DFT results

Q: What does SCAN give for a sheet of MoW2S6 in Cm (2 layers) (remark: doubtful)?
A: The E_vac − E_CBM is 4.28 eV.

As measured, HfO2 (phase not stated) has an electron affinity of 2.7 eV.
Task: estimate the TPSS result for the (001) surface of monoclinic HfO2 in P21/c (10.3 Å film).
Answer: E_vac − E_CBM 3.02 eV

Task: estimate the PBEsol result for the (001) facet of monoclinic Ca2VN3 (calcium vanadium nitride) in C2/c (5.7 Å thin film).
Answer: E_vac − E_CBM 2.76 eV

Task: estimate the PBEsol result for the (100) facet of orthorhombic ordered Ga0.6Al0.4Sb in Imm2 (4.3 Å thin film).
Answer: E_vac − E_CBM 3.83 eV

Task: estimate the MS2 result for a two-dimensional structure of rhombohedral BiSbSTe2 in R3m (1-layer-thick film) (remark: doubtful).
Answer: E_vac − E_CBM 4.01 eV

Q: What does r2SCAN give for a film, in (110) orientation, of KCl (potassium chloride) (approximately 9 Å thick, with Na on the outermost K sites)?
A: The E_vac − E_CBM is 1.70 eV.

Q: What does HSE06@PBE give for a two-dimensional structure of rhombohedral WSTe in R3m (1-layer-thick film) (remark: doubtful)?
A: The E_vac − E_CBM is 2.71 eV.

Task: estimate the SCAN result for the (11-20) facet of rhombohedral Al4C3 (8.3 Å thin film).
Answer: E_vac − E_CBM 3.77 eV